With HSE, we obtain for the (100) surface of Ti2RuNiGe2 (Pmn21) (3.8 Å film) a work function of 4.59 eV.

With rVV10, we obtain for Ag2 Al1 Cu1 Sn1 (Fmm2) (remark: doubtful: the cell and its end members may not have kept one structure) an energy of mixing from Ag2CuSn2 and Ag2CuAl2 in the I4/mmm structure of 58.58 meV/atom.

With r²SCAN+D3(BJ), we obtain for a two-dimensional crystal of Mo2 S5 Te1 W1 (Cm) (2 layers thick) a mean distance to the nearest neighbour of 2.433 Å, a height between the outermost atoms of 10.05 Å and a mean spacing of the layers of 6.512 Å.

With r²SCAN+rVV10, we obtain for the Ta_Mo defect in beta-MoGe₂ (I4/mmm) (1/9 substitution) a density of states within about 0.4 eV of the Fermi level of 0.248 states/eV per atom.

Calculations on the La1 Nb1 Si3 (112̄0) surface (P6₃/mmc) (12.4-Å-thick slab) with HSE yield a calculated band gap of 0.00 eV.

Calculations on the Va_Cr[0] defect in B2 Cr1 O6 Zn1 (R3̄) (vs. pure elements, 40 atoms/cell) with GGA-PBEsol yield a formation energy of 9.49 eV.

Calculations on the C3 Si5 (112̄0) surface (P3m1) (7.9-Å-thick slab) with HSE (remark: doubtful: it includes the strain energy of another functional's geometry) yield a surface energy of 1.46 J/m².

With HSE, we obtain for MgTa2Se4 (Pnnm) a calculated band gap of 0.79 eV.